Computed values

formula & symmetry & case & functional & result \\
\hline
Mg$_{6}$SiO$_{8}$ & Fm$\bar{3}$m & (210) surface plane & DFT (r2SCAN) & specific surface energy 1.70 J/m2 \\
Hf$_{2}$V$_{3}$Co & R$\bar{3}$m & - & DFT (r2SCAN) & volume 15.4 Å^3/atom \\